Calculated properties

| Compound | System | Theory | Remark | Energy of the atom in the third layer under a dimer row relative to the ninth layer [eV] |
|---|---|---|---|---|
| clean Si(001)-(2×1) under +1.5% biaxial strain | neutral Sn atom on Si's site, 2.44 nm² surface cell | HSE06-D3(BJ)//r2SCAN+rVV10 | r2SCAN+rVV10 missed its lab check; includes a rearrangement of the surface | 0.06 |
| clean Sb-terminated Si(001)-(2×1) | neutral Sn atom on Si's site, 2.36 nm² surface cell | RPBE//r2SCAN+rVV10 | r2SCAN+rVV10 missed its lab check; includes a rearrangement of the surface | 0.14 |
| clean Sb-terminated Si(001)-(2×1) | neutral Ga atom on Si's site, 2.36 nm² surface cell | HSE06-D3(BJ)//r2SCAN+rVV10 | r2SCAN+rVV10 missed its lab check; includes a rearrangement of the surface; its electronic state is in doubt | 0.02 |
| clean Ge(001)-2×1 | neutral In atom on Ge's site, 1.28 nm² cell | rev-vdW-DF2//r2SCAN+rVV10 | r2SCAN+rVV10 missed its lab check; includes a rearrangement of the surface | -0.31 |
| clean Si(001)-2×1 covered by a two-atomic-layer Ge overlayer | neutral Sn atom on Si's site, 2.36 nm² surface cell | RPBE//r2SCAN+rVV10 | r2SCAN+rVV10 missed its lab check; includes a rearrangement of the surface | -0.35 |
| clean Sb-terminated Si(001)-(2×1) | neutral Ge atom on Si's site, 2.36 nm² surface cell | r2SCAN+rVV10 | this method missed its lab check; includes a rearrangement of the surface | 0.04 |